{"compound": "antifluorite potassium polonide(111)", "system": "film thickness 19.1 Å", "method": "WC", "EA [eV]": 1.90}
{"compound": "cesium tetraiodomercurate (Cs2HgI4)", "space_group": "P2_1", "method": "DFT-r2SCAN", "a [Å]": 7.997, "lattice parameter b [Å]": 8.496, "c lattice constant [Å]": 11.10}
{"compound": "ZrRuSb(110)", "space_group": "F-43m", "system": "film thickness 6.6 Å", "method": "HISS", "remark": "doubtful: it includes the strain energy of another functional's geometry", "surface energy γ [J/m^2]": 1.52}
{"compound": "ScMn2Al5", "space_group": "I4/mmm", "system": "(100) surface, 5.9 Å film", "method": "DFT-PBEsol", "DOS near E_F (about ±0.2 eV) [states/eV per atom]": 0.725, "maximum atom-resolved spin moment [μB]": 3.053}
{"compound": "Mg3CdZn2O6", "space_group": "C222", "system": "neutral vacant zinc site, supercell size: 48 atoms, reference: pure elements", "method": "optB88-vdW", "remark": "doubtful: it includes the strain energy of another functional's geometry", "formation enthalpy [eV]": 6.23}
{"compound": "La4NP2Sb", "space_group": "Cmcm", "method": "DFT-PBEsol", "DOS near E_F (about ±0.4 eV) [states/eV per atom]": 0.202}
{"compound": "TlFeS2", "space_group": "C2/m", "system": "(100) surface, 10.1 Å film", "method": "mBEEF", "remark": "not the ground state; doubtful: it includes the strain energy of another functional's geometry", "surface energy γ [J/m^2]": 0.15}
{"compound": "BaSrCa2Te8", "space_group": "P422", "method": "DFT-HSE06", "enthalpy of formation [eV per atom]": -1.26}
{"compound": "Ca3RhSn3(110)", "space_group": "C2/m", "system": "film thickness 8.4 Å", "method": "DFT-PBEsol", "work function [eV]": 2.56}
{"compound": "ScPtCu(100)", "space_group": "I4mm", "system": "film thickness 6.7 Å", "method": "DFT-HSE06", "remark": "doubtful: it includes the strain energy of another functional's geometry", "surface energy γ [J/m^2]": 1.70}
{"compound": "Mn2FeC6N6", "space_group": "P-31m", "system": "neutral vacant manganese site, supercell size: 30 atoms, reference: pure elements", "method": "SCAN+rVV10", "remark": "doubtful: it includes the strain energy of another functional's geometry", "formation enthalpy [eV]": 3.67}
{"compound": "rubidium copper trichloride (RbCuCl3)", "space_group": "I4/mcm", "system": "(100) surface plane, film thickness 10.5 Å", "method": "BEEF-vdW", "remark": "doubtful: it includes the strain energy of another functional's geometry", "surface energy γ [J/m^2]": 0.15}